DFT results

## polar o-phase (Pca21) HfO2 (111) film with 10 layers of metal ions and vacuum on both sides, polar axis: c, cell area: 45 Å², adsorbed H2O: 4 per face, H⁺ moved from positive to negative face: 1
one-shot HSE06 on r2SCAN+rVV10 orbitals and geometries results
remark: not checked against measurements; some molecules are loosely bound and turn easily; sensitive to the arrangement of H
change in ionization potential relative to the bare film (from the bulk VBM, averaged over both surfaces): -1.67 eV